| Formula | Space group | System | Method | Remark | Result |
|---|---|---|---|---|---|
| non-crystalline In–Ga–Zn oxide with [In]:[Ga]:[Zn] = 1:1:2 | - | Zn atom (bonded to 4 O; to 5 O without the defect; 2.62 Å from the defect) at an O vacancy holding two H (charge +2; as one H on metal and a hydroxyl; the missing O was bonded to 2 In and 2 Zn; nearest metals Zn at 1.9 Å, In at 2.2 Å, In at 2.5 Å, Zn at 2.6 Å and Ga at 3.3 Å) | HSE06 on r²SCAN geometries | such values missed their lab check; a learned potential made the glass | QCC C_Q for Zn-67 20.9 MHz |
| bare Mo(110) | - | band of the symmetric Ru-C stretch of CH bonded to two C and Ru (mixed with the symmetric Mo-Ru stretch of Ru bonded to five C and four Mo; one mode per cell) at the reacting site after the step RuCp2 → Ru(C5H5)* + C5H5*, 1.1 nm² cell | DFT (PBEsol) | the product may have lower forms | ⟨d⟩ of the stretching bonds 2.283 Å |
| Ir | Fm-3m | in compression along [110], other stresses relaxed | DFT (r2SCAN) | past the first instability in r2SCAN | d$_{min}$(Ir-Ir) at the first peak of stress, over neighbour pairs of the unstrained structure 2.24 Å; longest Ir-Ir distance among the unstrained crystal's neighbours, at the first peak of stress 2.81 Å |
| ZrSi$_2$ | Cmcm | diffusion of interstitial Cu, axes c < a < b | DFT (r2SCAN) | not checked against measurements | barrier to migration parallel to the (010) plane 2.30 eV; upper bound on the migration barrier for three-dimensional diffusion 4.21 eV; solution energy at the highest saddle point, relative to bulk Cu 2.88 eV |